DFT results

At the r²SCAN level, CrGe (Pnma) shows a G-modulus of 70.3 GPa and an E-modulus of 161 GPa.
According to r²SCAN, InIrF₆ (Fm3̄m) has a G-modulus of 38 GPa and an E-modulus of 102 GPa.
According to r²SCAN, CrB-type TaB has a G-modulus of 228 GPa and an E-modulus of 547 GPa.
According to r²SCAN, Zr₂Fe₃Si (P6₃/mmc) has a G-modulus of 100 GPa and an E-modulus of 244 GPa.
According to r²SCAN, LaAuBiSb (P4/nmm) has a G-modulus of 28 GPa and an E-modulus of 73 GPa.
At the r2SCAN+rVV10 level, KNi₂Te₂ (I4/mmm) shows a G-modulus of 23 GPa and an E-modulus of 58 GPa.
At the r²SCAN level, Li₅Ni₃N₃ (P6̄2m) shows a G-modulus of 51 GPa and an E-modulus of 127 GPa.
According to r²SCAN, Ni3CoO4 (R-3m) has a G-modulus of 92 GPa and an E-modulus of 241 GPa.
According to r²SCAN, Yb₄Mg₃Al (Im3̄m) has a G-modulus of 24 GPa and an E-modulus of 59 GPa.
According to r²SCAN, CaZnGe (P6̄m2) has a G-modulus of 41 GPa and an E-modulus of 100 GPa.
According to r²SCAN, UCuSn (P6₃/mmc) has a G-modulus of 44 GPa and an E-modulus of 110 GPa.
According to PBE, VCrB (Cmcm) has a G-modulus of 178.5 GPa and an E-modulus of 437 GPa.
According to r2SCAN+rVV10, BaGaAlTe4 (P4/nbm) has a G-modulus of 16 GPa and an E-modulus of 39 GPa.
According to r2SCAN+rVV10, NaCuO (I4/mmm) has a G-modulus of 25 GPa and an E-modulus of 66 GPa.
According to r2SCAN+rVV10, KBa₂Au₂Bi (P3̄m1) has a G-modulus of 14 GPa and an E-modulus of 37 GPa.
According to r²SCAN, VCoNi₂ (Cmcm) (non-spin-polarized) has a G-modulus of 110 GPa and an E-modulus of 289 GPa.
According to r²SCAN, TaV₃Ru₂B₄ (Amm2) (non-spin-polarized) has a G-modulus of 129 GPa and an E-modulus of 337 GPa.
At the r²SCAN level, L12 ScPt3 (Pm-3m) shows a G-modulus of 97 GPa and an E-modulus of 254 GPa.
At the r²SCAN level, LiEu₂CuSb₂ (Pmmn) shows a G-modulus of 33.7 GPa and an E-modulus of 80 GPa.
According to r2SCAN+rVV10, Y₂Te₃ (Fddd) has a G-modulus of 23 GPa and an E-modulus of 57 GPa.
According to r2SCAN+rVV10, TlCuSb2Te4 (Cmc21) has a G-modulus of 13 GPa and an E-modulus of 34 GPa.
According to PBE, ScPt (Cmcm) has a G-modulus of 31 GPa and an E-modulus of 87 GPa.
At the r²SCAN level, Th₂(CN₂)N₂ (P1̄) (non-spin-polarized) shows a G-modulus of 49 GPa and an E-modulus of 130 GPa.
At the r²SCAN level, Re₃OsN (P6̄m2) shows a G-modulus of 229 GPa and an E-modulus of 580 GPa.
According to r²SCAN, Ba2Be3O5 (P321) has a G-modulus of 50 GPa.
At the r²SCAN level, B2 TiOs (Pm-3m) shows a G-modulus of 147 GPa and an E-modulus of 372 GPa.
At the r2SCAN+rVV10 level, CsLaTa₂O₇ (P4/mmm) shows a G-modulus of 52 GPa and an E-modulus of 132 GPa.
At the PBE level, Tm₃Mg (Fm3̄m) shows a G-modulus of 14 GPa and an E-modulus of 38 GPa.
According to r²SCAN, V₂BeB₂ (P4/mbm) has a G-modulus of 173 GPa and an E-modulus of 420 GPa.
At the r2SCAN+rVV10 level, alpha-HfNBr shows a G-modulus of 33 GPa and an E-modulus of 79 GPa.
According to r²SCAN, LaRuAgP₂ (P4/nmm) (non-spin-polarized) has a G-modulus of 50 GPa and an E-modulus of 127 GPa.
According to r²SCAN, Ti2Rh (I4/mmm) has a G-modulus of 91 GPa and an E-modulus of 232 GPa.